Simulation summary

DFT-HSE06 run on AgI4 (space group P1) finished: computed band gap = 1.7 eV
DFT-r2SCAN run on orthorhombic Al6 Ir5 (space group Immm, #71) finished: energy of formation = -1.0 eV/atom
r2SCAN+rVV10 run on monoclinic Co1 Te8 Ti4 (space group C2/m, #12) finished: states at the Fermi level = 0.47 per eV per atom
DFT-r2SCAN run on triclinic Ba1 Cu2 F8 (space group P-1, #2) finished: quadrupole coupling size (Cu) = 54.2 MHz, highest NQR line (Cu) = 27.1 MHz